Simulation summary

PBEsol on r2SCAN+rVV10 geometries gives Ta-substituted BaZrO₃ perovskite (2 Ta replacing Zr, 1 Ba vacancy, 8-f.u. cell) (lowest arrangement found, stress-free, space group R-3m, pseudocubic axes a ≤ b ≤ c) (remark: not checked against measurements) a mean Ba Born charge Z* parallel to a of 2.73 e, a mean barium dynamical effective charge along the b axis of 2.73 e, an avg. Ba Born effective charge (BEC, cc component) of 2.73 e, a mean Zr Born charge Z* parallel to a of 6.31 e, a mean zirconium dynamical effective charge along the b axis of 6.31 e and an avg. Zr Born effective charge (BEC, cc component) of 6.31 e.